Computed values

According to DFT (LDA), AgInTeSe (I212121) has a K$_{0}$ of 56 GPa.
According to r²SCAN+rVV10, a two-dimensional crystal of TlCaI$_{3}$ (P2$_{1}$/m, No. 11) (thickness 1 layer) has an ionization energy of 6.20 eV.
According to DFT-HSE06, a neutral interstitial O atom in Al$_{2}$InYN$_{4}$ (I$\bar{4}$, No. 82) (40-atom supercell) has a calculated largest spacing between adjacent energy levels near the Fermi level of 2.968 eV and a calculated energy of the lowest unoccupied state relative to the highest occupied state of 2.968 eV.
According to DFT-HSE06, a neutral vacancy on the Ag sublattice in CuAgBa$_{2}$ (R3m, No. 160) (28-atom simulation cell, with respect to the elemental phases) (remark: doubtful: it includes the strain energy of another functional's geometry) has a formation energy of 0.88 eV.
Measurements on ZnO (wurtzite, P63mc) find a band gap of 3.4 eV (300 K). At the DFT-HSE06 level, ZnO (R3m) shows a calculated largest spacing between adjacent energy levels near the Fermi level of 2.473 eV and a calculated energy of the lowest unoccupied state relative to the highest occupied state of 2.473 eV.
At the DFT-r2SCAN level, a neutral N interstitial in V2Pd (Fd-3m) (24-atom cell) shows an electronic density of states near the Fermi level (within about 0.4 eV) of 0.864 states/eV per atom.
At the DFT-r2SCAN level, a substitutional P impurity at the Mo site (4-fold site) in beta′-molybdic anhydride (on 1 of 8 sublattice sites) shows a lattice parameter a of 7.143 Å, a cell parameter along the b axis of 7.596 Å, a unit-cell edge length c of 10.47 Å, an average distance from the impurity site to the 4 nearest atoms of 1.541 Å and a relative variation of the volume per atom of 0.006 %.
When bulk SnCu3 (phase not stated) is measured, the band gap is 0 eV (a metal, no gap). According to DFT-r2SCAN, a (001)-oriented epsilon-SnCu$_{3}$ surface (Pmmn, No. 59) (4.8 Å thick) has a calculated bandgap of 0.00 eV.
At the DFT-r2SCAN level, a substitutional Ge impurity at the C site (site 3 of 7) in Ti$_{3}$Si$_{4}$C$_{7}$ (R3m, No. 160) (14.3% Ge doping) shows a lattice parameter a of 3.203 Å, a unit-cell edge length c of 59.59 Å, an average distance from the impurity site to the 4 nearest atoms of 2.482 Å and a relative variation of the volume per atom of 9.691 %.
At the DFT-r2SCAN level, a (001)-oriented AlTa$_{3}$ surface (Cmcm, No. 63) (7.0 Å thick) shows an avg. NN distance r$_{NN}$ of 2.777 Å, a vertical distance between the film's topmost and bottommost nuclei of 5.144 Å and a shortest interatomic distance of 2.739 Å.
At the TM level, the (100) surface of Mg5In (Amm2) (4.8 Å film) shows a calculated bandgap of 0.00 eV.
At the MACE-MPA-0 (machine-learned potential) level, Hg$_{4}$SSe$_{3}$ (Amm2, No. 38) shows a ΔH$_{f}$ of -0.19 eV/atom.
According to CAM-B3LYP, Mg2SbAsSe6 (R3) has a median energy of optical excitations of 8.607 eV.
According to DFT-r2SCAN, a (100)-oriented D022 niobium trialuminide surface (3.8 Å thick) has an avg. NN distance r$_{NN}$ of 2.644 Å, a vertical distance between the film's topmost and bottommost nuclei of 1.958 Å and a shortest interatomic distance of 2.620 Å.
At the DFT-PBEsol level, a substitutional Si impurity at the Al site (site 2 of 6) in Al$_{6}$Cu$_{3}$Ag (P3m1, No. 156) (on 1 of 18 sublattice sites) shows an energy of substitution of 0.73 eV.
At the MACE-MPA-0 (machine-learned potential) level, IrScY (P$\bar{6}$2m, No. 189) shows a ΔH$_{f}$ of -0.77 eV/atom.
According to DFT-r2SCAN, CdPt$_{5}$P (P4/mmm, No. 123) has an electronic density of states near the Fermi level (within about 0.4 eV) of 0.407 states/eV per atom.
At the DFT-PBEsol level, a neutral vacancy on the Cu sublattice (2-fold site) in AlIn$_{3}$Cu$_{4}$O$_{8}$ (C2/m, No. 12) (32-atom supercell) shows a cell spin magnetic moment of 1 Bohr magnetons and a maximum local spin moment of 0.129 Bohr magnetons.
According to SCAN+rVV10, a substitutional vanadium impurity at the Mo site (site 3 of 3) in a sheet of Mo$_{3}$W$_{2}$S$_{2}$Se$_{8}$ (on 1 of 6 sublattice sites) (remark: doubtful) has a cell spin magnetic moment of 0.996 Bohr magnetons.
According to DFT-r2SCAN, SnPt$_{2}$MgSr (I$\bar{4}$m2, No. 119) has a ΔH$_{f}$ of -0.88 eV/atom.
According to DFT-HSE06, a (11$\bar{2}$0)-oriented LaRbSe$_{2}$ surface (R$\bar{3}$m, No. 166) (4.4 Å thick) has a calculated bandgap of 3.50 eV.
At the DFT-r2SCAN level, a neutral vacancy on the Co sublattice in CoMgF$_{5}$ (C2/c, No. 15) (28-atom supercell) (remark: not the ground state) shows a cell spin magnetic moment of 15 Bohr magnetons and a maximum local spin moment of 3.381 Bohr magnetons.
According to DFT-PBEsol, a (101)-oriented CaSr$_{5}$ surface (P4/mmm, No. 123) (13.2 Å thick) has a surface formation energy of 0.44 J m-2.
At the PET-OMat-S (machine-learned potential) level, Mo$_{4}$Ta$_{5}$ (I4/mmm, No. 139) (remark: without LO-TO splitting) shows an ω$_{max}$(Γ) of 237 cm⁻¹.